DFT results

Within HSE06 on r²SCAN+rVV10 geometries, polar orthorhombic ZrO2 (space group Pca2_1) with 6.25% of the cations replaced by Al and 3.12% of the anions replaced by H (zero external stress, random alloy modelled by one Zr30Al2O62H2 SQS) (remark: not checked against measurements) is found to have a computed Eg (counting any defect levels) of 5.27 eV.